DFT results

compound  symmetry  case  functional  remark  result
beta-TeO3  -  uniaxial [0001] strain of +3%  r2SCAN+D3(BJ)  -  static dielectric constant 12.9
Mo2S2SeTe  Cm  -1% equibiaxial strain in (100)  PET-OMAD-S+D3(BJ) (machine-learned potential)  without LO-TO splitting  maximum zone-center phonon frequency (no LO-TO splitting) 434 1/cm
SrCaMgAsSb  Cmc21  -  DFT-PBEsol  -  E_f -1.02 eV atom⁻¹
wolframite-type ScTaO4  P2/c  -  HSE12s  -  calculated E_gap 6.20 eV
CaY2Al9  R-3m  -  DFT-PBEsol  -  atomic volume 19.6 Å^3/atom
cubic Laves phase YbCo2  -  +3% equibiaxial strain in (001)  DFT (LDA)  4f levels left out  calculated E_gap 0.00 eV
In5P2As2Sb  Imm2  -  DFT-PBEsol  -  atomic volume 28.3 Å^3/atom
Li2CaThTe4  P2/m  -  CAM-B3LYP  -  calculated smallest valence-to-conduction band gap at the same k-point 4.332 eV; G_VRH 13.83 GPa; isotropic Young's modulus in the Voigt–Reuss–Hill (VRH) scheme 35.87 GPa; isotropic Poisson ratio (VRH) 0.297; longitudinal sound velocity vl (polycrystalline) 3.001 km s⁻¹; vt (polycrystal) 1.612 km s⁻¹
HgHfO3  R-3c  -  DFT-HSE06  -  calculated E_gap 2.88 eV
BaZnSi3  I-4m2  -  optB86b-vdW  -  atomic volume 20.5 Å^3/atom
Cu2HgSiSe4  I-42m  -1.5% equibiaxial strain in (001)  OFR2  -  E_strained − E_unstrained 2.200 meV per atom; direction-averaged in-plane stress σip (positive for tension) -1.104 GPa
Ta2PdSi2  Immm  -  DFT-HSE06  without LO-TO splitting  maximum zone-center phonon frequency (no LO-TO splitting) 506 1/cm
ZrTe  I41md  -  DFT-r2SCAN  without LO-TO splitting  maximum zone-center phonon frequency (no LO-TO splitting) 207 1/cm
Ir2Ni  P-3m1  +2% uniaxial strain along [11-20]  DFT (LDA)  -  calculated E_gap 0.00 eV
ordered Mg0.5Zn0.5S  I41/amd  -  B3PW91  -  calculated E_gap 2.35 eV
Mg2Zn3Al  R-3m  +1.6% biaxial strain in the (0001) plane, other dimensions held  DFT-PBEsol  -  density of states within about 0.2 eV of the Fermi energy 0.329 states/eV per atom; E_strained − E_unstrained 4.069 meV per atom; direction-averaged in-plane stress σip (positive for tension) 2.346 GPa
Au2AgCuIn2  C2  -  DFT (LDA)  -  calculated E_gap 0.00 eV
SnHfV2S8  P2/m  -  rVV10  without LO-TO splitting  maximum zone-center phonon frequency (no LO-TO splitting) 332 1/cm
In2Ge  C2/m  -  DFT-PBEsol  -  mass density 7.119 g/cm^3; average nearest-neighbor distance ⟨dNN⟩ 2.902 Å; lattice parameter a 11.39 Å; b lattice parameter 3.725 Å; unit-cell edge length c 7.224 Å; lattice angle β of the conventional cell 113.1 degrees
Zr2CuPdAl2  C2/m  -  SevenNet-l3i5 (machine-learned potential)  -  atomic volume 16.9 Å^3/atom
BaHgAsH  P4/nmm  -1% equibiaxial strain in (001)  DFT (LDA)  -  atomic volume 20.9 Å^3/atom
Hf5Cr  P4/mmm  -  PBEsol+SOC  -  density of states within about 0.2 eV of the Fermi energy 1.398 states/eV per atom; largest local magnetic moment (spin contribution) 1.931 μ_B; magnitude of the largest atomic orbital magnetic moment 0.115 μ_B
CoB  Cmcm  shear strain of +3.38% between the [010] and [100] directions  DFT-r2SCAN  without LO-TO splitting  maximum zone-center phonon frequency (no LO-TO splitting) 710 1/cm
CN  Pnnm  +0.5% uniaxial strain along [010]  DFT-HSE06  -  atomic volume 6.1 Å^3/atom
Zr2MoN  Immm  -  PET-MAD-S 1.6 (machine-learned potential)  -  E_f -0.75 eV atom⁻¹
NbPdAl  P63/mmc  -  DFT-HSE06  without LO-TO splitting  maximum zone-center phonon frequency (no LO-TO splitting) 311 1/cm
Cu2CdSiS2Te2  C2  -  DFT (LDA)  -  lowest optical phonon frequency at Γ (imaginary shown as negative) 53.21 1/cm
MgLuPt2Al2  P-3m1  -  rev-vdW-DF2  -  density of states within about 0.2 eV of the Fermi energy 0.436 states/eV per atom
AlBrI2  Cm  -  HSE06+D3  -  lowest optical phonon frequency at Γ (imaginary shown as negative) 29.16 1/cm
CdHgZn2Se4  Cm  +2% uniaxial strain along [100]  DFT-PBEsol  -  lowest optical phonon frequency at Γ (imaginary shown as negative) 24.51 1/cm
BiGaSe3  R3m  -  r2SCAN+D3(BJ)  without LO-TO splitting  maximum zone-center phonon frequency (no LO-TO splitting) 219 1/cm
CSi3Ge4  P3m1  -  DFT-PBEsol  -  E_f 0.29 eV atom⁻¹